Simulation summary

Compound; Space group; Theory; Electron work function [eV]
Mo3B2(301) surface; P4/mbm, no. 127; r2SCAN meta-GGA; 4.5